Simulation summary

HSE06 predicts that Au_Ag (next to 8 Ag and 4 Al) in Ag3Al in No. 15 (1 in every 24 substituted) (remark: doubtful: it includes the strain energy of another functional's geometry) has a ΔE_sub of -0.42 eV.
rVV10 gives Sc_W in ordered W0.25Mo0.75Se2 in No. 187 (1 in every 4 substituted) (remark: doubtful) a ΔE_sub of -0.61 eV.
PBEsol predicts that Br substituting for S in Ag3SF2 in C2/m (1 in 5) has a ΔE_sub of -0.18 eV.
OFR2 gives Sr_K (12-fold site) in Ruddlesden-Popper F7K3Zn2 (1 in every 6 substituted) (remark: doubtful: it includes the strain energy of another functional's geometry) a ΔE_sub of -0.07 eV.
PET-OMat-S (machine-learned potential) predicts that Si substituting for As in BaMgAsF in P4/nmm (1 in 8) has a ΔE_sub of 2.32 eV.
PBEsol predicts that In_Ge (site 2 of 2) in Ga2Ge3N8Zn3 in No. 35 (1 in every 6 substituted) has a ΔE_sub of 1.40 eV.
PBEsol predicts that Ir_Co in AlCo2Ta in No. 225 (1 in every 16 substituted) has a ΔE_sub of -0.24 eV.
LDA predicts that Mg_Sr (4-fold site) in HfO3Sr in No. 63 (1 in every 8 substituted) (remark: doubtful: it includes the strain energy of another functional's geometry) has a ΔE_sub of 2.00 eV.